Calculated properties

## chalcopyrite GaAlAs2 (I-42d)
HSE06+D3 results
atomic volume: 22 A^3/atom

## GaAlAs2O8 (P-1)
r2SCAN+rVV10 results
atomic volume: 9 A^3/atom

## Co5Ge2Bi (P63/mmc)
r2SCAN+rVV10 results
atomic volume: 13 A^3/atom

## WOsIr2 (Pmmn)
r2SCAN results
atomic volume: 14 A^3/atom